Computed values

Compound & Symmetry & Case & Theory & Energy of occupied surface states above the valence band maximum [eV] & Energy of the lowest unoccupied surface state below the CBM [eV] & Isotropic surface stress f (tensile positive) [N/m] \\
\hline
orthorhombic CN4Sr4(101) surface & Pnma, orthorhombic & terminated by Sr over N, N (out of CN), Sr, C (out of CN) and 2 N & r2SCAN & 0.17 & 0.73 & 0.6 \\